Relaxed structures from a DFT study of these cases:
- a Si dangling bond (backed by two Si and one Ge, a model of the Pb1 centre) with P in place of the Si near the interface of SiO2 on Si0.75Ge0.25(001) strained to Si
- a Si dangling bond (backed by two Si and one Ge, a model of the Pb1 centre) near the interface of SiO2 on Si0.75Ge0.25(001) strained to Si

They can include metastable forms and reference structures, such as a clean host or a free molecule. Learned potentials proposed many of the starting structures, and made any amorphous part.

A periodic cell (Ge20H5O69PSi112), relaxed in r2SCAN:
207
Lattice="10.8886 0 0 0 10.8886 0 0.5327 0.1803 30.2467" pbc="T T T"
O 8.335 2.706 0.249
O 2.826 8.193 0.156
Si 4.421 4.111 0.633
Si 1.67 7.096 0.599
Si 3.945 9.316 0.633
Si 1.295 1.273 0.709
Si 9.154 9.101 0.748
Si 7.258 1.562 0.763
Si 9.453 3.773 0.836
Si 7.466 7.373 0.759
Si 2.828 5.41 1.844
Si 5.593 8.198 1.94
Si 2.836 0.035 1.975
Si 8.334 5.519 1.968
Si 0.108 8.198 1.968
Si 5.693 2.765 2.056
Si 8.3 10.846 2.095
Si 0.057 2.599 2.175
Si 4.226 1.399 3.327
Si 1.514 4.064 3.313
Si 4.217 6.77 3.258
Si 1.481 9.548 3.347
Si 7.012 4.146 3.399
Si 9.713 6.8 3.377
Si 6.863 9.545 3.407
Si 9.623 1.272 3.519
Si 2.886 2.756 4.71
Ge 5.545 5.442 4.744
Si 2.883 8.166 4.654
Si 8.308 8.181 4.71
Si 8.324 2.75 4.781
Ge 0.154 5.402 4.758
Ge 0.133 10.816 4.842
Ge 5.52 10.904 4.789
Ge 1.549 6.826 6.128
Ge 6.956 6.834 6.146
Si 4.166 9.493 6.141
Ge 1.528 1.393 6.151
Ge 6.943 1.402 6.175
Si 4.202 4.073 6.156
Si 9.677 4.052 6.181
Si 9.621 9.47 6.191
Si 5.559 2.749 7.546
Si 2.882 5.441 7.542
Si 8.316 5.423 7.519
Si 11.016 8.145 7.528
Si 5.556 8.187 7.531
Si 2.853 10.868 7.528
Si 8.304 10.879 7.548
Si 0.139 2.72 7.567
Si 4.195 1.373 8.867
Si 9.647 1.36 8.923
Si 1.53 4.066 8.902
Si 6.961 4.075 8.895
Si 4.216 6.823 8.914
Si 9.664 6.783 8.88
Si 1.488 9.507 8.883
Si 6.93 9.528 8.899
Si 8.31 8.152 10.223
Si 2.903 2.731 10.275
Si 8.301 2.736 10.295
Ge 5.589 5.428 10.29
Ge 11.016 5.404 10.277
Si 2.86 8.199 10.275
Ge 11.006 10.844 10.298
Ge 5.529 10.901 10.267
Ge 1.55 1.357 11.672
Ge 6.88 1.41 11.707
Si 4.243 4.06 11.702
Si 9.665 4.055 11.698
Ge 1.521 6.802 11.68
Ge 6.989 6.821 11.699
Si 9.607 9.458 11.655
Si 4.176 9.56 11.689
Si 11.047 2.7 13.028
Si 10.953 8.107 13.041
Si 5.565 8.222 13
Si 8.212 10.808 12.972
Si 2.928 5.436 13.053
Si 8.348 5.42 13.096
Si 2.874 10.903 13.142
Si 5.545 2.775 13.197
Si 9.605 1.268 14.215
Si 1.445 9.444 14.347
Si 1.574 4.045 14.363
Si 4.284 6.866 14.377
Si 6.89 9.511 14.429
Si 7.021 4.117 14.528
Si 9.659 6.773 14.514
Si 4.17 1.417 14.598
Si 10.89 10.771 15.584
Si 8.475 2.658 15.718
Si 2.817 8.132 15.707
Ge 11.103 5.336 15.805
Si 8.278 8.196 15.809
Ge 5.786 5.717 15.851
Ge 5.602 10.915 15.903
Si 2.972 2.989 15.964
O 0.927 1.047 16.277
P 9.941 3.741 17.089
Si 4.221 4.581 17.095
Si 1.82 6.537 17.134
Si 3.975 9.601 17.096
Si 9.431 9.74 17.087
Si 7.338 1.163 17.152
Si 0.628 2.162 17.415
O 2.128 2.793 17.426
Ge 6.947 7.165 17.514
O 3.063 5.61 17.664
O 8.379 10.881 17.652
H 3.026 10.544 17.759
O 5.039 3.956 18.356
O 1.119 7.191 18.447
O 10.015 8.95 18.401
O 6.822 1.991 18.459
Si 5.358 8.571 18.628
O 11.042 1.331 18.719
Si 6.346 3.39 19.117
O 7.583 4.443 19.155
O 9.611 6.403 19.196
Si 10.644 7.66 19.167
Si 8.035 5.997 19.378
O 5.944 9.87 19.472
O 4.781 7.538 19.774
Si 10.862 1.301 20.322
O 5.862 3.104 20.616
O 11.044 8.152 20.654
O 9.29 1.253 20.753
O 0.673 2.638 20.865
O 0.652 10.814 20.875
O 4.622 0.807 21.013
O 7.748 6.316 20.96
Si 5.628 10.433 20.965
O 3.261 3.015 21.22
Si 4.577 7.684 21.38
Si 4.707 2.363 21.462
O 1.579 5 21.622
Si 10.913 9.483 21.564
O 7.012 10.942 21.601
O 3.048 7.289 21.716
Si 1.778 3.379 21.77
O 4.932 9.217 21.789
O 9.329 9.745 21.814
Si 8.573 0.288 21.853
O 5.535 6.693 22.215
Si 7.031 6.117 22.405
Si 2.316 6.108 22.543
O 6.99 4.559 22.871
O 5.189 2.548 22.999
O 0.766 9.236 22.971
O 8.744 0.955 23.306
O 1.516 2.842 23.269
O 3.447 5.278 23.351
O 1.315 6.754 23.628
O 7.745 6.971 23.583
Si 6.194 3.514 23.831
H 1.968 3.244 24.018
Si 0.663 8.137 24.15
O 10.023 7.833 24.499
Si 8.075 1.213 24.745
O 7.191 2.568 24.679
O 5.331 4.386 24.889
Si 3.905 5.134 24.883
Si 8.601 7.247 24.929
O 7.166 10.809 25.157
O 2.742 4.205 25.538
O 1.4 8.694 25.457
O 4.021 6.584 25.572
O 8.773 5.841 25.735
O 9.296 1.447 25.779
O 7.932 8.366 25.901
O 5.417 8.84 25.961
H 2.857 10.648 26.132
Si 6.866 9.56 26.156
O 0.75 2.692 26.39
Si 4.518 7.674 26.663
Si 2.147 9.478 26.656
Si 2.027 3.574 26.842
Si 10.146 2.252 26.885
O 9.359 3.636 27.221
Si 8.976 5.217 27.216
O 3.222 8.418 27.292
O 3.111 2.631 27.579
O 5.284 4.166 27.648
O 6.921 10.186 27.657
O 1.619 4.799 27.804
O 5.373 6.849 27.777
O 1.062 9.977 27.752
O 10.177 6.053 27.945
O 5.37 1.458 27.966
O 7.592 5.396 28.023
O 10.343 1.217 28.125
Si 4.567 2.832 28.248
Si 6.014 5.462 28.324
Si 6.152 0.245 28.721
Si 0.58 5.545 28.789
Si 11.018 10.785 28.798
O 9.916 9.763 29.418
O 1.389 6.743 29.512
O 5.1 10.211 29.54
H 7.719 7.319 29.57
O 7.222 0.948 29.7
O 4.428 3.124 29.837
O 10.926 4.462 29.851
O 5.782 5.366 29.933
H 2.357 2.409 29.98
O 0.983 0.341 30.093

A periodic cell (Ge20H5O69PSi112), relaxed in HSE06:
207
Lattice="10.8886 0 0 0 10.8886 0 0.5327 0.1803 30.2467" pbc="T T T"
O 2.834 8.187 0.182
O 8.333 2.709 0.279
Si 4.428 4.122 0.641
Si 1.678 7.091 0.618
Si 1.3 1.266 0.721
Si 3.95 9.311 0.654
Si 7.259 1.561 0.779
Si 7.478 7.374 0.788
Si 9.166 9.105 0.766
Si 9.452 3.773 0.86
Si 2.84 5.414 1.862
Si 2.832 0.024 1.991
Si 8.336 5.518 1.992
Si 0.113 8.194 1.982
Si 5.6 8.197 1.958
Si 5.691 2.764 2.064
Si 8.304 10.846 2.108
Si 0.063 2.595 2.185
Si 4.223 1.397 3.333
Si 1.521 4.061 3.32
Si 4.222 6.773 3.274
Si 7.01 4.142 3.41
Si 9.716 6.8 3.39
Si 1.483 9.541 3.362
Si 6.868 9.544 3.418
Si 9.626 1.273 3.528
Si 2.888 2.755 4.717
Si 2.887 8.164 4.665
Si 8.311 8.182 4.717
Si 8.326 2.75 4.787
Ge 0.159 5.399 4.764
Ge 5.546 5.44 4.754
Ge 0.133 10.813 4.85
Ge 5.52 10.905 4.793
Ge 1.552 6.823 6.135
Si 4.168 9.493 6.147
Ge 1.529 1.392 6.157
Ge 6.944 1.402 6.179
Si 4.201 4.071 6.162
Si 9.678 4.051 6.185
Ge 6.958 6.834 6.152
Si 9.62 9.469 6.198
Si 5.559 2.749 7.548
Si 2.883 5.438 7.547
Si 8.319 5.421 7.521
Si 11.015 8.143 7.529
Si 5.556 8.188 7.535
Si 2.854 10.866 7.531
Si 0.137 2.72 7.569
Si 8.304 10.877 7.55
Si 4.194 1.373 8.865
Si 9.644 1.36 8.922
Si 1.53 4.064 8.902
Si 6.962 4.073 8.893
Si 4.215 6.824 8.913
Si 9.663 6.783 8.878
Si 1.488 9.505 8.88
Si 6.93 9.527 8.899
Si 8.31 8.151 10.218
Si 2.903 2.731 10.269
Si 8.299 2.735 10.291
Ge 5.588 5.428 10.284
Ge 11.016 5.404 10.273
Si 2.857 8.198 10.271
Ge 11.004 10.842 10.292
Ge 5.528 10.902 10.264
Si 9.605 9.457 11.649
Ge 1.55 1.354 11.664
Ge 6.878 1.411 11.705
Si 4.241 4.059 11.694
Si 9.661 4.055 11.689
Ge 1.519 6.804 11.678
Ge 6.986 6.822 11.692
Si 4.171 9.56 11.681
Si 11.043 2.699 13.012
Si 2.928 5.434 13.044
Si 10.949 8.11 13.037
Si 5.558 8.222 12.988
Si 8.212 10.804 12.965
Si 8.345 5.418 13.085
Si 2.872 10.9 13.134
Si 5.54 2.776 13.19
Si 9.608 1.268 14.2
Si 1.568 4.04 14.344
Si 1.444 9.447 14.341
Si 4.28 6.867 14.364
Si 6.883 9.508 14.414
Si 7.017 4.118 14.513
Si 9.65 6.773 14.5
Si 4.164 1.416 14.586
Si 10.883 10.772 15.571
Si 8.474 2.659 15.694
Si 2.815 8.13 15.695
Ge 11.096 5.33 15.78
Ge 5.784 5.72 15.837
Si 8.261 8.189 15.793
Si 2.959 2.987 15.945
Ge 5.598 10.913 15.886
O 0.908 1.034 16.293
Si 7.336 1.167 17.127
P 9.934 3.743 17.062
Si 4.211 4.578 17.07
Si 1.812 6.531 17.112
Si 3.975 9.597 17.084
Si 9.416 9.734 17.058
Si 0.618 2.168 17.409
O 2.118 2.793 17.402
Ge 6.939 7.161 17.509
O 3.054 5.606 17.637
O 8.374 10.882 17.62
H 3.026 10.537 17.744
O 5.037 3.952 18.324
O 6.823 2.001 18.427
O 1.102 7.183 18.418
O 10.006 8.938 18.362
Si 5.35 8.57 18.624
O 11.036 1.375 18.733
Si 6.336 3.39 19.094
O 7.57 4.445 19.146
Si 10.636 7.662 19.142
O 9.602 6.407 19.191
Si 8.032 5.993 19.377
O 5.931 9.868 19.465
O 4.775 7.544 19.772
Si 10.856 1.318 20.332
O 5.839 3.099 20.586
O 11.044 8.172 20.618
O 9.287 1.261 20.765
O 0.661 2.645 20.898
O 0.646 10.826 20.865
O 4.619 0.802 21.008
O 7.756 6.301 20.961
Si 5.624 10.43 20.958
O 3.25 3.002 21.229
Si 4.7 2.358 21.449
Si 4.581 7.686 21.377
Si 10.91 9.489 21.542
O 1.584 4.997 21.647
O 7.011 10.932 21.585
O 3.058 7.279 21.717
Si 8.569 0.283 21.848
Si 1.777 3.377 21.791
O 4.928 9.219 21.784
O 9.328 9.746 21.792
O 5.552 6.708 22.207
Si 7.039 6.118 22.406
Si 2.323 6.112 22.554
O 6.977 4.564 22.875
O 0.758 9.235 22.948
O 5.197 2.544 22.979
O 8.733 0.928 23.309
O 1.526 2.84 23.289
O 3.451 5.287 23.366
O 1.326 6.771 23.63
O 7.758 6.961 23.587
Si 6.189 3.506 23.823
H 1.964 3.253 24.038
Si 0.664 8.151 24.14
O 10.029 7.837 24.497
Si 8.075 1.213 24.745
O 7.191 2.563 24.661
O 5.316 4.354 24.89
Si 3.908 5.129 24.894
Si 8.61 7.254 24.931
O 7.166 10.82 25.183
O 1.398 8.729 25.437
O 2.731 4.221 25.552
O 4.051 6.574 25.579
O 9.302 1.467 25.764
O 8.787 5.86 25.751
O 7.938 8.379 25.892
O 5.426 8.836 25.981
H 2.866 10.656 26.149
Si 6.87 9.565 26.17
O 0.757 2.693 26.407
Si 4.525 7.669 26.67
Si 2.147 9.482 26.652
Si 10.148 2.255 26.882
Si 2.03 3.578 26.857
O 9.365 3.641 27.219
Si 8.986 5.222 27.225
O 3.216 8.408 27.273
O 3.126 2.644 27.582
O 5.309 4.16 27.662
O 6.916 10.187 27.672
O 1.618 4.787 27.831
O 5.37 6.843 27.789
O 1.062 9.971 27.753
O 5.367 1.457 28
O 7.601 5.406 28.028
O 10.187 6.047 27.96
O 10.334 1.202 28.107
Si 4.575 2.839 28.262
Si 6.025 5.462 28.334
Si 6.155 0.244 28.743
Si 0.584 5.539 28.811
Si 11.021 10.783 28.795
O 9.931 9.763 29.437
O 1.399 6.728 29.538
H 7.735 7.312 29.601
O 5.112 10.21 29.569
O 7.225 0.948 29.718
O 4.42 3.148 29.844
O 10.919 4.469 29.877
O 5.795 5.367 29.942
H 2.396 2.403 30.017
O 0.989 0.361 30.077
